We ran LDA on the neutral V(Sn) defect (site 3 of 4) in tetragonal Sn9 Sr1 Y2 (No. 123) (24-atom cell) and found that its density of states within about 0.4 eV of the Fermi energy is 0.503 states/eV per atom. We ran HSE06 on the (010) surface of monoclinic Al1 Ga1 N4 Sc2 (No. 12) (4.6 Å film) and found that its electron affinity χ is 2.69 eV. When monoclinic Hf2 Pt1 Se4 Te2 (No. 8) is calculated with PET-MAD-S 1.6+D3(BJ) (machine-learned potential), the atomic volume is 25.5 Å³/atom. We ran vdW-DF-C09 on the (100) surface of tetragonal As2 O2 Sr2 Zn3 (No. 139) (8.1 Å film) and found that its ionization potential is 3.65 eV. We ran r2SCAN on the Y(Rh) defect in cubic Rh3 Ti1 (No. 221) (1 in 24) and found that its substitutional energy is 1.07 eV. When the (110) surface of cubic Ir1 Mo1 Ta1 Ti1 (No. 216) (8.9 Å film) is calculated with r2SCAN, the surface energy σ is 2.91 J m⁻². We ran optPBE-vdW on a neutral Zr-on-Hf antisite in HfZr2MoN4 (P3m1) (32-atom cell) and found that its density of states within about 0.4 eV of the Fermi energy is 0.531 states/eV per atom. We ran r2SCAN on V substituting for Mo in CaMoO4 (I41/amd) (1 in 6) and found that its substitutional energy is 1.13 eV. When cubic As3 Sc4 Se1 (No. 221) is calculated with r2SCAN, the atomic volume is 20.4 Å³/atom. We ran MACE-MPA-0 (machine-learned potential) on the neutral V(Fe) defect (6-fold site) in rhombohedral Fe9 Hf1 W2 (No. 166) (36-atom cell, from the pure elements) and found that its formation enthalpy is 1.69 eV. We ran PET-MAD-S 1.6 (machine-learned potential) on Fr2MgF4 (I4/mmm) and found that its lowest zone-center optical phonon frequency (negative if imaginary) is 47.68 1/cm. When the neutral V(P) defect (site 1 of 3) in triclinic ordered InP0.75Sb0.25 (No. 1) (32-atom cell) is calculated with r2SCAN (remark: doubtful: the moment doesn't fit the electron count, so bands are partly filled on this k-mesh), the total magnetic moment per cell is 0.667 Bohr magnetons and the largest local magnetic moment (spin contribution) is 0.071 Bohr magnetons. We ran r2SCAN on the Ga(Si) defect (next to 1 Hf, 5 Si, 1 Ta and 3 V) in monoclinic Hf1 Si6 Ta1 V1 (No. 3) (1 in 24) and found that its length of lattice vector a is 4.739 Å, its lattice constant b is 6.569 Å, its cell parameter along the c axis is 4.784 Å, its average of the 10 shortest interatomic distances from the doping site is 2.708 Å and its lattice volume change on a per-atom basis is 0.580 %. When the (010) surface of monoclinic N2 Ra1 (No. 15) (8.9 Å film) is calculated with r2SCAN, the surface energy σ is 0.63 J m⁻². We ran HSE06 on the (110) surface of PbSn2S2Se (Cmc21) (17.0 Å film) and found that its average distance from each atom to its closest neighbor is 2.660 Å, its vertical distance between the film's topmost and bottommost nuclei is 15.56 Å and its smallest interatomic separation is 2.563 Å. We ran LDA on the Cu(Ni) defect (site 3 of 4) in tetragonal Co1 Fe2 Ni4 Pt7 (No. 99) (25% Cu) and found that its density of states within about 0.4 eV of the Fermi energy is 1.304 states/eV per atom, its degree of spin polarisation around E_F is -22.21 %, its total magnetic moment per cell is 10.58 Bohr magnetons and its largest local magnetic moment (spin contribution) is 2.696 Bohr magnetons.